Simulation summary

Within LDA, Bi3SbTe6 (R-3m, #166) (R-3m order with 17% unlike pairs) (remark: doubtful: it includes the strain energy of another functional's geometry) is found to have an E − E(R3m ordering) of -0.075 meV/atom.
Within PBEsol, Pb7Se3Te4 (R-3m, #166) (R-3m order with 43% unlike pairs) is found to have an E − E(R3m ordering) of -0.559 meV/atom.
Within N12, Sb3InTe6 (R-3m) (R-3m order with 17% unlike pairs) (remark: doubtful: it includes the strain energy of another functional's geometry) is found to have an E − E(R3m ordering) of 0.897 meV/atom.
Within r2SCANh, BaCaSeTe (Cm) (remark: doubtful: it includes the strain energy of another functional's geometry) is found to have an E − E(R3m ordering) of 11.88 meV/atom.
TaTiNbW4Cr (R-3m, #166) (R-3m order with 100% unlike pairs) was studied in OFR2 (remark: doubtful: it includes the strain energy of another functional's geometry), where its E − E(R3m ordering) equals -0.453 meV/atom.
Be3ZnTe3S (Imm2, #44) (Cm order with 42% unlike pairs) was studied in HSE12 (remark: doubtful: it includes the strain energy of another functional's geometry), where its E − E(R3m ordering) equals 6.795 meV/atom.
Hg2Cd2S2TeSe (Cm, #8) (Cm order) was studied in HSE06 (remark: doubtful: it includes the strain energy of another functional's geometry), where its E − E(R3m ordering) equals -14.37 meV/atom.
Within optB88-vdW, WMoO6 (P3m1) (P3m1 order with 67% unlike pairs) (remark: doubtful: it includes the strain energy of another functional's geometry) is found to have an E − E(R3m ordering) of -0.189 meV/atom.